* Ga2O3 (gallium(III) oxide) (Pbcn, no. 60): DFT-HSE06 longest distance from Ga to its first shell of neighbours 2.131 Å
* In2Ga2PSb3 (Cm), at 4.5 GPa: DFT-r2SCAN longest distance from Ga to its first shell of neighbours 2.620 Å, change in volume -6.874 %
* LiCuGa2Se2S2 (C2), -2.4% biaxial strain in the (010) plane: DFT-HSE06 longest distance from Ga to its first shell of neighbours 2.399 Å, strain normal to the (010) plane 2.658 %
* Ga3AlAsSb3 (Pmm2), -2.4% biaxial strain in the (100) plane: DFT-r2SCAN longest distance from Ga to its first shell of neighbours 2.627 Å, strain normal to the (100) plane 1.431 %
* GaAl3N4 (Amm2, no. 38): DFT-r2SCAN longest distance from Ga to its first shell of neighbours 1.949 Å
* Li3Sc3Ag3Al2Ga (Imm2, no. 44), +1% equibiaxial strain in (001): DFT-r2SCAN longest distance from Ga to its first shell of neighbours 2.825 Å, strain normal to the (001) plane -1.039 %
* In3GaP3As (Amm2, no. 38), +1% equibiaxial strain in (001): DFT-HSE06 longest distance from Ga to its first shell of neighbours 2.510 Å, strain normal to the (001) plane -1.022 %
* BiGaO3 (Pcca), -2.4% uniaxial strain along [001]: DFT-r2SCAN longest distance from Ga to its first shell of neighbours 1.866 Å, mean transverse strain 0.622 %
* GaAl4N5 (Immm, no. 71): DFT-r2SCAN longest distance from Ga to its first shell of neighbours 2.082 Å
* GaAl3P3Sb (Cm, no. 8), under an applied pressure of 1 GPa: DFT-HSE06 longest distance from Ga to its first shell of neighbours 2.438 Å, change in volume -1.258 %
* YSc2GaN4 (Cmmm, no. 65), -0.8% equibiaxial strain in (001): DFT-r2SCAN longest distance from Ga to its first shell of neighbours 2.278 Å, strain normal to the (001) plane 0.460 %
* MgIrGa (I4mm, no. 107), +2% biaxial strain in (001), no Poisson relaxation: DFT-r2SCAN (remark: doubtful) longest distance from Ga to its first shell of neighbours 3.275 Å
* GaAl3P2As2 (Amm2, no. 38), under an applied pressure of 6 GPa: DFT-r2SCAN longest distance from Ga to its first shell of neighbours 2.392 Å, change in volume -6.145 %
* Ga3AlPAs3 (Pmm2, no. 25), +3% equibiaxial strain in (001): DFT-r2SCAN longest distance from Ga to its first shell of neighbours 2.476 Å, strain normal to the (001) plane -2.719 %